Simulation summary

Compound; Symmetry; Case; Method; Remark; Result
TiCuGaAl; Pmmm; -; GGA-PBEsol; -; "density of states within about 0.2 eV of the Fermi energy 0.432 states/eV per atom; average Fermi velocity 4.699 10⁵ m/s"
Fe4TiSi3; P4/mmm; -; HSE; -; "computed minimum direct band gap 1.125 eV; Voigt–Reuss–Hill shear modulus 185.0 GPa; VRH Young's modulus 454.3 GPa; C11 521.1 GPa; C12 167.7 GPa; C13 142.6 GPa"
W3Fe5; P4/mmm; -; DFT-LDA; -; net spin moment 1.01 μ_B/atom
Sr2GeSe4; P21/m; -; SevenNet-l3i5 (machine-learned potential); -; ΔE_f -1.29 eV/atom
RbO3Br; R3m; -; HSE; -; computed VBM–CBM gap 5.40 eV
ZrAuAg4; P6/mmm; -; SevenNet-l3i5 (machine-learned potential); -; V/N 19.1 Å3/atom
BeHgZnSe3; Imm2; -; PET-OMat-S (machine-learned potential); -; ΔE_f -0.51 eV/atom
HfZrPt4Ni2; I4/mmm; -; HSE; -; "density of states within about 0.4 eV of the Fermi energy 0.197 states/eV per atom; Voigt–Reuss–Hill shear modulus 112.6 GPa; VRH Young's modulus 290.0 GPa; maximum phonon frequency at Γ (simulation cell) 211.8 cm⁻¹; enthalpy of mixing ΔH_mix from the P4/mmm end members HfPt2Ni and ZrPt2Ni 0.874 meV atom⁻¹; ν (Hill average) 0.288"
Mn2Al3In; Fmmm; -; HSE; -; net spin moment 1.09 μ_B/atom
CuAuZnGeS4; I-4; -; r²SCAN; -; V/N 19.8 Å3/atom
Al4P2AsSb; P-42m; -; GGA-PBEsol; without LO-TO splitting; maximum zone-center phonon frequency (no LO-TO splitting) 395 cm⁻¹
CsCl-type RhAl; -; +1% [110] uniaxial strain; vdW-DF-cx; -; V/N 13.4 Å3/atom
MgPt2In; I4/mmm; -; TPSS; -; V/N 16.6 Å3/atom
CaPdN; P4/mmm; -; r²SCAN; -; V/N 16.3 Å3/atom
KTaF6; Fm-3m; -; GGA-PBEsol; -; bulk modulus K 17 GPa
Ca3STe2; I4/mmm; -; SCAN+rVV10; doubtful; average electron effective mass 0.37 m_e
NiCuP2; P-3m1; -; mBEEF; -; V/N 13.1 Å3/atom
BaCuSn; P-6m2; -; HSE; -; ΔE_f -0.42 eV/atom
Ge2SeTe; R3m; +3% biaxial strain in the (0001) plane, other dimensions held; DFT-LDA; -; "strain energy 15.88 meV atom⁻¹; half-trace of the in-plane stress tensor (compression negative) 3.163 GPa"
Ru5Ni; P4/mmm; using the Fe5Ni cell parameters; HSE; without LO-TO splitting; maximum zone-center phonon frequency (no LO-TO splitting) 254 cm⁻¹
La4GePTe2; P2/m; -; r2SCAN+D3(BJ)+SOC; -; V/N 31.4 Å3/atom
Nb2Si; I4/mcm; using the Zr2Si cell parameters; WC; -; computed VBM–CBM gap 0.00 eV
GaAl2N2Sb; I-4m2; -; MS1; -; V/N 15.9 Å3/atom
AlGa3S4Te2; Cm; -; PET-OMAD-S (machine-learned potential); -; V/N 25.1 Å3/atom